First-principles data

β-Si3N4 [P63/m], Ge on Si's site next to Hf on Si's site, net spin 1 μB at charge -1 and 0 μB at charge -2, in a metastable form at charge -2 by DD-r2SCAN (remark: one charge is never the lowest (negative U)) → mass-weighted displacement ΔQ between the charge states (-1/-2) 2.17 amu^½ Å, largest displacement of an atom between the charge states (-1/-2) 0.22 Å
short-circuited TiN(111)/Hf0.5Zr0.5O2(001)/TiN(111) capacitor with a polar Pca2_1 film and Ti-terminated electrodes, 8 cation planes thick, ordered alloy, rock-salt TiN strained to fit the film, abrupt single-domain model, polarization counted from cubic fluorite, with 1/2 H added for each outermost cation at its top interface, polarized away from the top interface by PBEsol on r2SCAN+rVV10 geometries (remark: the same calculation in HSE06 missed its lab check; the film became distorted at an interface) → electron barrier (interface that the polarization points away from) 0.86 eV, electron barrier (interface that the polarization points toward) 0.33 eV, hole barrier (interface that the polarization points away from) 3.15 eV, hole barrier (interface that the polarization points toward) 3.68 eV
Pt(C2H5)F5(ads) → Pt(C2H4)F5(ads) + H(ads) on the Pt(111) surface by rev-vdW-DF2 (remark: this method missed its lab check; further bonds break past the saddle) → activation barrier from the adsorbed reactant 0.99 eV
one H atom on free-standing monolayer h-BN with a single B vacancy, where it lands by RPBE-D3(0) on r2SCAN+rVV10 geometries → size of the largest atomic moment that opposes the main one (in its PAW sphere) 0.53 μB, size of the largest atomic moment (in its PAW sphere) 0.53 μB
sapphire (aluminum(III) oxide), complex of interstitial oxygen and a lanthanum atom occupying an aluminum lattice site (O_{i}–La_{Al}), in its lowest form at each charge by DFT-HSE06 (remark: not checked against measurements) → lowest principal value of the elastic dipole (positive if it expands the crystal) (charge -2, Fermi level at the valence band top) 21.1 eV, middle principal value of the elastic dipole (positive if it expands the crystal) (charge -2, Fermi level at the valence band top) 57.7 eV, highest principal value of the elastic dipole (positive if it expands the crystal) (charge -2, Fermi level at the valence band top) 62.4 eV
monoclinic ZrO2 [P21/c], Ge on Zr's site next to Hf on Zr's site, charge 0 by DFT-r2SCAN (remark: such values missed their lab check) → initial-state O 1s binding-energy shift from the perfect crystal (mean over 2 atoms 3.0 Å from the defect's centre) 0.12 eV, initial-state O 1s binding-energy shift from the perfect crystal (one atom 3.3 Å from the defect's centre, the lower in value of 2 sorts there) 0.03 eV, initial-state O 1s binding-energy shift from the perfect crystal (one atom 3.3 Å from the defect's centre, the higher in value of 2 sorts there) 0.21 eV, initial-state O 1s binding-energy shift from the perfect crystal (one atom 3.7 Å from the defect's centre) 0.00 eV, initial-state O 1s binding-energy shift from the perfect crystal (one atom 4.3 Å from the defect's centre) -0.65 eV
hydroxylated monoclinic HfO2 (-111) with terminal and bridging OH densities of 2.3 and 2.3 nm⁻² respectively, reaction O-H* + AsCl3 → O-AsCl2* + HCl (first ligand exchange), 1.31 nm² cell by HSE06-D3(BJ)//r2SCAN+rVV10 (remark: not checked against measurements; includes a rearrangement of the surface; the reference surface relaxed to a lower form; the surface rearranged as it relaxed) → adsorption energy before reaction (negative if bound) -1.60 eV
Si–N bond cleavage in the silicon nitride cluster model Si(OH)3-NHSi(OH)3 by HF with H3PO4 in aqueous solution, 3 further explicit waters, etchant at 1 mol/L, its parts already together, associative path by PBE0-D3(BJ)/SMD//B3LYP-D4 (remark: this method missed its lab check; the change with temperature is unreliable; rough, as its top isn't a saddle; ωB97M-V's Si-N barriers are far below those from measured etch rates) → log10 of the Eyring rate per bond in s⁻¹ (80 °C, 1 mol/L of preassociated etchant) 7.3, log10 of the Eyring rate per bond in s⁻¹ (160 °C, 1 mol/L of preassociated etchant) 6.1
aluminium [Fm-3m, No. 225], Na impurity by DFT-r2SCAN (remark: this method missed its lab check on differences between solutes) → equilibrium activation energy of diffusion by vacancies, from its most stable site 1.32 eV
non-polar orthorhombic (Pbcn) HfO2 with Al on 9.38% of the cation sites and P on 9.38% of the cation sites, stress-free, one quasi-random Hf26Al3P3O64 cell by r2SCAN+rVV10 → effective coordination number of O 2.6, mean bond length of O 1.985 Å
hafnium metal [P6_3/mmc, No. 194], aluminum on a hafnium site at an I2-type (0001) stacking fault by DFT-r2SCAN (remark: this method missed its lab check) → change in the fault energy per 1% of sites (estimated for a dilute random solution) -16.0 mJ/m²
bare Mo(110), C atom (bonded to O and 2 C; one of 2 alike) of intact adsorbed Ru(acac)3, coverage 0.65 per nm² by r2SCAN+rVV10 (remark: partly dissociated, with a bond stretched by over 18%; at best metastable, as a reacted form is lower) → bond length C-O 1.27 Å, shortest bond length C-C 1.41 Å, longest bond length C-C 1.50 Å, height above the adsorbate-free surface's top heavy atom 5.1 Å
entrance-channel complex of the gas-phase ZrF4 + H2O2 → Zr(OOH)F3 + HF protolysis, singlet by r2SCAN-D4//ωB97X-D3(BJ) (remark: not checked against measurements) → enthalpy at 298 K relative to the separated reactants -68.6 kJ/mol
V_S–N pair near the amorphous HfO2/1L WS2 heterointerface, 1.5 Å into the monolayer WS2 from interface 1 by TASK (remark: one site in one model; shallow levels aren't counted) → stable charge with the Fermi level at the VBM of monolayer WS2 1 e, stable charge with the Fermi level at the CBM of monolayer WS2 -1 e
oxygen vacancy near the HfO2/GaN(0001) interface, 0.8 Å into the amorphous HfO2 from interface 1, the Ga face, (0001), of GaN against HfO2, at a site bonded to 1 Ga + 2 Hf, Fermi level at the VBM of GaN, against O2 molecules by DFT-r2SCAN (remark: one site in one model; not checked against measurements) → formation energy (charge -1) 8.78 eV
4H-carborundum, complex of a silicon vacancy and a boron atom occupying a carbon lattice site (V_{Si}–B_{C}), on the hexagonal site of C and the quasi-cubic site of Si, net spin 1 μB at charge -2 and 0 μB at charge -3 by DFT-HSE06 (remark: the same atoms are lower as another defect; such values missed their lab check) → relaxation energy (charge -2, from the geometry of charge -3) 0.31 eV, Huang Rhys factor (charge -2, from the geometry of charge -3) 4.2, effective phonon energy (charge -2, along the -2/-3 configuration coordinate) 62 meV, relaxation energy (charge -3, from the geometry of charge -2) 0.34 eV, Huang Rhys factor (charge -3, from the geometry of charge -2) 4.5, effective phonon energy (charge -3, along the -2/-3 configuration coordinate) 67 meV
zinc blende gallium monoarsenide, complex of an arsenic vacancy and a gallium-on-arsenic antisite (V_{As}–Ga_{As}), net spin 1 μB at charge -2 and 0 μB at charge -3, in a metastable form at charge -2 by HISS (remark: one charge is never the lowest (negative U); the same atoms are lower as another defect; such values missed their lab check) → vertical emission energy if radiative (electron capture at charge -2) 0.33 eV, vertical photoionization energy (electron release from charge -3) 0.82 eV, vertical emission energy if radiative (hole capture at charge -3) 0.89 eV, vertical photoionization energy (hole release from charge -2) 1.39 eV
first transition state in the aqueous cleavage of the Si-O bond of Si(OH)3-OAl(OH)3⁻ (a cluster model of a silicate of Al) by HF with H3O⁺, 3 further explicit waters, etchant at 1 mol/L, its parts already together, associative path; at this point: Si-F forms by B3LYP-D4/C-PCM → magnitude of the imaginary frequency 116 cm-1
wolfram [Im-3m, No. 229], ordered Te-for-W substitution (1 per 16 W sites), neutral W15Te cell of symmetry Pm-3m, in tension along [100], other stresses relaxed by DFT-r2SCAN → strain energy (at 1% tensile strain) 1.6 meV/atom, strain energy (at 2.5% tensile strain) 9.5 meV/atom, strain energy (at 5% tensile strain) 35.3 meV/atom, strain energy (at 7.5% tensile strain) 73.9 meV/atom, strain energy (at 10% tensile strain) 122.6 meV/atom, strain energy (at 12.5% tensile strain) 177.0 meV/atom
single Ag adatom on bare CoSi2(111), ending in a Si-Co-Si trilayer by r2SCAN+rVV10 → distance to the nearest Co atom (at the easiest hop's saddle) 2.55 Å, height above the clean surface's outermost atom (at the easiest hop's saddle) 1.69 Å, Bader charge (at the easiest hop's saddle) 0.10 e, magnitude of its Hirshfeld spin moment (at the easiest hop's saddle) 0.00 μB
amorphous In-Ga mixed oxide with a molar In-to-Ga ratio of 2:1, H atom (neighbours Ga at 1.61 Å (which has 3 O), In at 2.07 Å (4 O); nearest O at 2.46 and 2.53 Å) at an O vacancy holding one H (charge 0; as H on metal; the missing O was bonded to 2 In and 2 Ga; nearest metals In at 1.8 Å, Ga at 2.1 Å, In at 2.5 Å, Ga at 2.9 Å and In at 3.0 Å) by LAK on r2SCAN geometries (remark: a learned potential made the glass; it may ionize in a larger cell; this form is never the stable one in HSE06) → net s spin on the atom (in its PAW sphere) 0.024 electrons
hafnium zirconate [Pc, No. 7], complex of a tungsten atom occupying a hafnium lattice site and a magnesium atom occupying a hafnium lattice site (W_{Hf}–Mg_{Hf}), polar orthorhombic phase, Hf and Zr in alternate (001) planes, charge -2, spin 1, about C1 symmetry, nucleus: Zr with 7 O at 2.03 to 2.26 Å, 3.4 Å from the atom with the most spin by DD-PBE0 on HSE06 geometries (remark: hardly checked against measurements for such a metal; the isotropic part lacks core polarization) → axial ⁹¹Zr hyperfine coupling b (A∥ = a + 2b) 0.34 MHz
an O vacancy near the interface of orthorhombic Hf0.5Zr0.5O2(100) on amorphous Al2O3, 5.8 Å into the orthorhombic Hf0.5Zr0.5O2 from interface 2, at a site bonded to 2 Hf + 1 Zr by DFT-HSE06 (remark: one site in one model; this method missed its lab check) → isotropic Zr-91 hyperfine coupling of the atom with the most spin (charge state +1) -82.1 MHz
ScAl intermetallic [Pm-3m, No. 221], iridium diffusion by exchange with a vacancy, on Al's site, paired with a vacancy of Al by PBEsol on r2SCAN geometries (remark: not checked against measurements) → solute-vacancy binding energy (positive if they attract) 0.31 eV
bare GaN(10-10), band of the antisymmetric Ga-N stretch of N bonded to three Ga and Mo (mixed with the Ga-N stretch of N bonded to three Ga and Mo; the 2nd highest in wavenumber of 3 such; one mode per cell) at the reacting site after the step MoO2Cl2 → MoO2Cl* + Cl*, 1.0 nm² cell by DFT-PBEsol (remark: not checked against measurements; the product may have lower forms; rough, from few k-points) → infrared intensity (per cell, summed over both in-plane directions) 280 km/mol
tetragonal (P42/nmc) HfO2 with Y on 6.25% of the cation sites and compensating vacancies on 1.56% of the O sites, clamped to the polar phase's (111) plane at +1% biaxial strain, in its own lowest orientation, one quasi-random Hf30Y2O63 cell by DFT-r2SCAN (remark: not checked against measurements; the tetragonal cell is distorted, and is tetragonal only on average) → computed band gap (counting any defect levels) 4.9 eV
cubic yttrium sesquioxide [Ia-3, No. 206], complex of a fluorine atom occupying an oxygen lattice site and a calcium atom occupying an yttrium lattice site (F_{O}–Ca_{Y}), charge -1, spin 1/2, on the Y site with 6 O at a mean 2.28 Å, about C1 symmetry, nucleus: Ca with 5 O at 2.27 to 2.38 Å and 1 F at 2.30 Å, part of the defect, 4.24 Å from the atom with the most spin by r2SCAN on HSE06 geometries → quadrupole coupling eQVzz/h of ⁴³Ca -4.05 MHz, net spin on the atom (in its Voronoi cell) 0.001 electrons
amorphous oxide with a metal composition of In:Ga:Zn = 1:4:1, O atom (neighbours Ga at 1.91 Å (which has 5 O), In at 2.06 Å (5 O), In at 2.15 Å (5 O); 3.54 Å from the defect) at an O vacancy (charge 0; the missing O was bonded to 1 In, 2 Ga and 1 Zn; nearest metals Ga at 1.5 Å, Zn at 1.8 Å, In at 2.3 Å, Ga at 2.8 Å and Zn at 3.1 Å) by DFT-r2SCAN (remark: not checked against measurements; a learned potential made the glass; with the core hole its sign may differ) → initial-state O 1s binding-energy shift (relative to its element's mean in the defect-free film) -1.03 eV, initial-state O 1s binding-energy shift (relative to the same atom without the defect) -0.54 eV
capacitor at V = 0 (film: wurtzite Al0.86B0.14N (0001), both electrodes: NbN (111) with Nb termination), 8 cation planes thick, ordered alloy with zigzag chains of the rarer cation, rock-salt NbN strained to fit the film, single domain by r2SCAN+rVV10 (remark: this method missed its lab check; an electrode reconstructed; an interface reacted; includes any change in the interface's bonding) → change in the electron barrier on polarization switching (pointing away from the electrode minus toward it) -0.44 eV, effective screening length -0.014 Å
parallel bilayer of MoSi2N4 midway between AbBcBbA BcCaCcB and AbBcBbA CaAbAaC stacking, at +4% biaxial strain, sites lettered from the bottom, anions in capitals by r2SCAN+rVV10 (remark: not checked against measurements) → energy relative to AbBcBbA BcCaCcB stacking 17.11 meV per unit cell, interlayer spacing between the facing atomic planes 3.072 Å
homogeneous gas-phase protolytic reaction between HfH(CH3O)3 and H2 producing HfH2(CH3O)2 and CH3OH by transition-state theory with Eckart tunneling on PBE0-D3(BJ)//ωB97X-D3(BJ) (remark: the same calculation in ωB97M-V missed its lab check on rates) → log10 of the rate constant in cm³ molecule⁻¹ s⁻¹ (100 °C, high-pressure limit) -30.5, log10 of the rate constant in cm³ molecule⁻¹ s⁻¹ (200 °C, high-pressure limit) -25.8, log10 of the rate constant in cm³ molecule⁻¹ s⁻¹ (300 °C, high-pressure limit) -23.2, log10 of the rate constant in cm³ molecule⁻¹ s⁻¹ (400 °C, high-pressure limit) -21.4
wurtzite zinc monoxide, complex of a silicon atom occupying a zinc lattice site and a sodium atom occupying a zinc lattice site (Si_{Zn}–Na_{Zn}), charge +1, C1 symmetry by RPBE at r2SCAN's lattice → mean distance from Si to 4 O neighbours (for the defect's Si) 1.663 Å